Task: estimate the DFT-LDA result for ordered Sc$_{0.5}$Ga$_{0.5}$N (P$\bar{4}$m2) (+3% uniaxial deformation along [100]).
Answer: electron band mass 0.33 mₑ

Q: What does PW91 give for Ge1 O3 Zr1 (Amm2) (in the GeSnO$_{3}$ lattice)?
A: The electron band mass is 0.55 mₑ.

Task: estimate the DFT (PBEsol) result for ordered Ba$_{0.5}$Sr$_{0.5}$ZrO$_{3}$ (Fm$\bar{3}$m) (under 8 GPa pressure).
Answer: electron band mass 0.47 mₑ

Task: estimate the DFT (PBE) result for ordered LiTa$_{0.5}$Nb$_{0.5}$O$_{3}$ (C2) (+3.6% uniaxial deformation along [010]).
Answer: electron band mass 2.27 mₑ